DFT results

[PET-MAD (a learned potential)] Cu Σ9(221) GB with interstitial S at site 3: segregation energy per point defect = -0.0857 eV, excess volume per unit area = 0.973 Å
[r2SCAN (VASP, on a learned potential's structure)] O hopping along O-Si⁴⁺-O in amorphous SiO2, model A (around 140: Si-O-Si 174° and 145°): ΔE of the hop = 0.292 eV, migration barrier = 1.85 eV
[PET-MAD (a learned potential)] Si diffusion across the Si²⁺-O-Si⁴⁺ bridge with its Si²⁺ replaced by Pb at the SiO₂/Si(001) interface (model A, site 17, Si-O-Si bond angle 144°): formation energy with respect to the atom in crystalline silicon = 1.06 eV, ΔE of the hop = 2.31 eV
[PET-MAD (a learned potential)] a Σ5(310) grain boundary in Mo with O in hole 1 and C in hole 2 and O for its tight atom: segregation energy per point defect = -2.06 eV, excess volume per unit area = 1.08 Å
[PET-MAD (a learned potential)] Σ19(116) boundary in copper with a tight-site vacancy and carbon occupying both interstice 1 and the spacious substitutional site: segregation energy per point defect = -1.15 eV, γGB = -0.141 J m-2, excess volume per unit area = 0.524 Å
[r2SCAN (our DFT code, on a learned potential's structure)] a Σ3(111) grain boundary in Mo with O in hole 1 and O in hole 3, in a 2-fold cell: specific resistance = 1.070 fΩ m²
[LDA (CP2K, unrelaxed, basis: double-ζ polarised)] O-doped Cu Σ3(111) GB (GB model 2, interstitial site 1, 9× supercell): specific resistance = 0.3063 fΩ m²
[PET-MAD (a learned potential)] (112̄2) Ru GB with C solute in interstitial void 2: segregation energy per point defect = -0.0348 eV, excess volume per unit area = 0.343 Å